DFT results

According to r²SCAN+rVV10, Hf(MeCp)2Me(OMe) adsorbed on Ru(0001), with a quarter layer of O in hcp hollows (2×2) (intact molecule, surface coverage 0.57 nm^-2) (remark: at best metastable, as a reacted form is lower in r2SCAN+rVV10) has a sum of the net atomic Bader charges over the adsorbate of 0.23 e and an adsorbate-induced work function change of -1.22 eV.
At the rev-vdW-DF2 level, NH2 adsorbed on the Mo(110) surface at an ethylbenzene precoverage of 1.1 nm⁻² (1.75 nm² cell, PhEt: ethylbenzene) shows a Bader net charge Q_ads of -0.53 e, a change in work function due to adsorption of -0.10 eV and a highest harmonic vibrational frequency of the adsorbate of 3399 1/cm.
At the rev-vdW-DF2 level, HCOO on the (111) surface of iridium shows a Bader net charge Q_ads of -0.48 e, a ΔΦ_ads at an area of 1.03 nm² per adsorbate of -0.47 eV and a highest harmonic vibrational frequency of the adsorbate of 2976 1/cm.
At the r²SCAN+rVV10 level, Si(nPr)Cl3 adsorbed on amorphous SiO2 with 4.1 OH per nm² (coverage 0.69 per nm², intact) (remark: one small patch, and a learned potential made the glass; the surface is metastable, as it has a lower form) shows a sum of the net atomic Bader charges over the adsorbate of 0.04 e and a vacuum level shift upon adsorption of 0.29 eV.